When a (001) film of NiSi (thickness ~9 Å, Ir replacing the outermost Ni atoms) is calculated with LDA, the density of states within about 0.2 eV of the Fermi energy is 0.428 states/eV per atom.
When Sn2PbSi in No. 25 is calculated with PBEsol, the density of states within about 0.4 eV of the Fermi energy is 0.178 states/eV per atom.
We ran PET-MAD-S 1.6 (machine-learned potential) on Cd2Hg6SeSTe6 in R3m and found that its bulk modulus B is 41 GPa.
When K6NbSbSe8 in No. 146 is calculated with PBEsol, the harmonic mean of the directional hole effective masses is 1.314 m₀ and the formation energy referenced to the R3c phases of K3SbSe4 and K3NbSe4 is -4.170 meV per atom.